[ωB97X-D3(BJ)] reactant complex of the gas-phase abstraction Ir(EtCp)(cod) + OH → Ir(cyclo[C(CH2CH2)CHCHCHCH])(cod) + H2O, doublet; cod: 1,5-cyclooctadiene: C-H internuclear distance for the bond broken in going from reactants to products = 1.10 angstrom, Mayer bond order of the C–H bond broken in the reaction = 0.97, O-H bond distance (bond that forms during the reaction) = 2.55 angstrom, Mayer bond order (MBO) of the O–H bond created during the reaction = 0.00
[HSE06] Ge dangling bond (Ge_3≡Ge•) with added H near the Al2O3/Ge(001) interface, 0.3 Å deep in Ge, interface 1, top Al2O3/Ge(001) interface (remark: one site in one model; includes a wider rearrangement of the stack; a lower structure may be missing; not checked against measurements): energy change on passivation, with atoms exchanged with H2 molecules and the Fermi level at the centre of the germanium band gap (negative if energy is released) = 0.68 eV
[r2SCAN-D4//ωB97X-D3(BJ)] the gas-phase dissociative ionization e⁻ + NiCl → Ni + Cl⁺ + 2 e⁻ (remark: not checked against measurements; the double hybrid and the other functionals disagree; an electronic state is unsure): thermochemical reaction threshold ΔE(0 K) = 16.82 eV
[r2SCAN with semicore states] amorphous In-Ga oxide (In:Ga = 1:1), O atom (bonded to 3 In and 1 Ga at 1.88 to 2.36 Å), defect-free, quenched sample 3 (remark: such values missed their lab check; a learned potential made the glass): oxygen-17 quadrupolar coupling C_Q = -2.17 MHz
[HSE06 ΔSCF on r2SCAN geometries] low-density amorphous InGaZnO4 (5.53 g/cm³), O atom (neighbours Ga at 1.87 Å (which has 4 O), Zn at 1.89 Å (4 O), In at 2.06 Å (5 O); 3.23 Å from the defect) at an O vacancy (charge 0; the missing O was bonded to 1 Ga and 3 Zn; nearest metals Zn at 1.7 Å, Ga at 1.8 Å, Zn at 2.2 Å, Zn at 3.3 Å and Zn at 3.5 Å) (remark: not checked against measurements; a learned potential made the glass): ΔEB(O 1s) with respect to the pristine-film O average = -0.78 eV
[one-shot HSE06 on r2SCAN+rVV10 orbitals and geometries] a free-standing (111) film of 5 cation layers cut from monoclinic (P21/c) Hf0.5Zr0.5O2, Hf and Zr in alternate planes, with 2 × (O replaced by NH) on each face per 49 Å² cell (remark: not checked against measurements): surface energy (mean of both faces, relative to the crystal and free NH3 and H2O at 0 K) = 1.89 J/m², formation energy relative to bulk monoclinic P21/c and gas-phase NH3 and H2O at 0 K = 578.7 meV per cation, formation energy per NH replacing one O of the pristine slab, using NH3 and producing H2O (negative if favorable) = 0.915 eV
[binary-encounter-Bethe (BEB) theory on Hartree-Fock orbitals with an ωB97M-V threshold] gaseous CoHCl, name: chlorohydridocobalt (remark: not checked against measurements; Hartree-Fock's electronic state may differ from DFT's): 100 eV total electron ionisation (EI) cross-section = 6.59 Å², 200 eV total electron ionisation (EI) cross-section = 5.35 Å², 500 eV total electron ionisation (EI) cross-section = 3.31 Å², 1000 eV total electron ionisation (EI) cross-section = 2.07 Å²
[PBEsol on r2SCAN geometries] an extra Cu atom in hydrogenated amorphous silicon carbonitride (SiCN:H) with 21% H, mean over cells' lowest sites (remark: not checked against measurements; the glass is a bond-switching model; charge or spin leaves the guest in some cells; the guest binds to a flaw of the glass in some cells): donor level (0/+) above Ev = 1.13 eV
[CCSD(T)//ωB97X-D3(BJ)] reaction MoH(CO)(g) + e⁻ → MoH⁺(g) + CO(g) + 2e⁻ (remark: not checked against measurements): thermochemical reaction threshold ΔE(0 K) = 8.49 eV
[RPBE on rescaled r2SCAN geometries] Al1 Ir1 in Pm-3m, F at an interstitial site (F_i), lowest-energy site, F coordinated by 2 Al and 2 Ir, F from HF with H2 as by-product (remark: not checked against measurements; the real crystal is probably full of vacancies, unlike this ideal one): heat of solution without zero-point correction = 4.78 eV, dissolution energy with r2SCAN zero-point correction = 4.74 eV
[CCSD(T)//ωB97X-D3(BJ)] gas-phase dissociation AlMe2(NCO) → AlMe(NCO) + CH3 (remark: not checked against measurements): bond dissociation energy at 0 K = 3.58 eV
[HSE06 on r2SCAN geometries] a-Ga2O3, O atom (bonded to 3 Ga; 3.70 Å from the defect) at interstitial H (charge +1; as a hydroxyl; nearest metals Ga at 2.4 Å, Ga at 2.5 Å, Ga at 2.5 Å, Ga at 2.7 Å and Ga at 2.8 Å) (remark: such values missed their lab check; a learned potential made the glass): oxygen-17 quadrupolar coupling C_Q = 2.76 MHz